crystal	system	theory	remark	result
a free-standing (001) film of 6 cation layers cut from polar orthorhombic (Pca21) ZrO2	polar axis c, with 1 × (O replaced by NH) on each face per 27 Å² cell, faces named by its polarization as cut	LDA on r2SCAN+rVV10 geometries	not checked against measurements; the film left that phase as it relaxed, and what it became depends on the search; rough, as the bare film leaves this phase	energy of reaction of the bare film with NH<sub>3</sub> to release H<sub>2</sub>O, per O replaced by NH (exothermic if negative) 0.686 eV
bare TiN(100)	tricarbonyl(cycloheptatriene)molybdenum adsorbed on a full inhibitor layer of butylphosphonic acid (bound by BuPO3H2 → PC4H10O3* + ½ H2; 5.6 per nm²), less one molecule per cell,, 1.78 nm² cell, gas at 10 Pa	transition-state theory on r2SCAN+rVV10	not checked against measurements; its electronic state is in doubt; with estimated vibrations	log10 θ<sub>eq</sub> of the intact molecule at 250 °C, neglecting reactions -9.4